First-principles data

DFT (r2SCAN) gives Pt3AlO2 (01-12) (R-3m, No. 166) a work function Φ of 5.3 eV.
r2SCAN+U gives LuCuO3 (Pnma) a ρ of 9.09 g/cm³.
r2SCAN+rVV10 gives Cu2As (Amm2, No. 38) (no spin) a ΔHf of 0.1 eV per atom.
r2SCAN+rVV10 gives ScVWO7 (P21/c, No. 14) a ΔHf of -2.8 eV per atom.
DFT (r2SCAN) predicts that Y9C (P63/mmc) (remark: the magnetic order is undecided) has a magnetization M of 0.6 μ_B/atom.
DFT (r2SCAN) gives ScMoO2 (P-1, No. 2) a maximum on-site magnetic moment of 1.32 μB.
r2SCAN+U+rVV10 predicts that Bi2CoSnO6 (P21/c, No. 14) has a volume per atom of 13 Å^3/atom.
DFT (PBEsol) predicts that MoMn (Fd-3m, No. 227) has a ρ of 9.46 g/cm³, a decomposition energy (negative if stable) of 201 meV per atom and a density of states at the Fermi level of 0.81 per eV per atom.
DFT (r2SCAN) gives Be2PN3 (Cmc21, No. 36) a bulk modulus B of 231 GPa.
r2SCAN+rVV10 gives CuAu2TiSe4 (P21/m, No. 11) a volume per atom of 22 Å^3/atom.
r2SCANh gives Li27Mg6Mn5N22 (P1, No. 1) (remark: the magnetic order is undecided) a maximum on-site magnetic moment of 1.58 μB and an energy change from FM to the most stable non-FM ordering of 2 meV per magnetic atom.
r2SCAN+D4 predicts that tungsten diiodide dioxide (WO2I2) (C2/c, No. 15) has a bulk modulus B of 43 GPa.